DFT results

According to PBEsol+DMFT, Sc$_3$Ru$_2$PdIn$_3$ (10$\bar{1}$0) [P$\bar{6}$2m] (slab thickness = 19.8 Å) has a computed band gap of 0.00 eV.